First-principles data

At the PBEsol at r2SCAN's lattice level, a defect pair of a substitutional As atom and C at an interstitial site (As_Si–Cᵢ) in elemental silicon-I (charge +1, C1 symmetry, local vibrational mode: the 2nd highest of 2, mainly a stretch of Si-C) shows a harmonic frequency calculated in the 64-atom host supercell with one k-point of 880 1/cm.
At the rev-vdW-DF2 level, the band of the symmetric N-H stretch of weakly hydrogen-bonded NH2 bonded to Si (the lower in wavenumber of 2 such; 4 modes per cell) at the reacting site before the step N-H* + HfCl4 → N-HfCl3* + HCl on α-cristobalite SiO2(101) with 4.9 NH2 per nm² (1.6 nm² cell) (remark: such values missed their lab check in r2SCAN+rVV10; one of several forms of this termination) shows an intensity-weighted mean harmonic frequency of 3306 1/cm.